First-principles data

- monoclinic CHfN₃Ta₄ in #8: r2SCAN average distance from N to its 6 nearest neighbors 2.223 angstrom, average distance from C to its 6 nearest neighbors 2.189 angstrom